DFT results

Nb5GaSb2 in I4/mcm, #140 / r²SCAN / H2 uptake by weight in the first reaction step: 0.16 %